Calculations on C2H6 adsorbed on Al/Sc-terminated Al3Sc(111) with rev-vdW-DF2 yield a zero-point energy change on adsorption (ΔZPE) of 0.01 eV, a net charge of the adsorbed species by Bader analysis of -0.08 e, a ΔΦ upon adsorption (1 adsorbate per 1.16 nm²) of -0.28 eV and an upper end of the adsorbate's harmonic vibrational spectrum of 3012 1/cm.
With rev-vdW-DF2, we obtain for WO2I on tetragonal WSi2(112) with Si termination a zero-point energy change on adsorption (ΔZPE) of 0.04 eV, a net charge of the adsorbed species by Bader analysis of -1.67 e, a ΔΦ upon adsorption (1 adsorbate per 1.24 nm²) of 0.42 eV and an upper end of the adsorbate's harmonic vibrational spectrum of 580 1/cm.